At the GFN1-xTB (tight binding) level, Ga3AlN4 in Pm, No. 6 shows a V/N of 12.8 Å3/atom.